First-principles data

pair of neutral Mg and Mo atoms in vacuum, lowest state found, head-on (180° c.m. scattering), c.m. energies | scalar-relativistic ωB97M-V (remark: not checked against measurements) | distance of closest approach (at 1000 eV): 0.501 Å | distance of closest approach (at 3000 eV): 0.3298 Å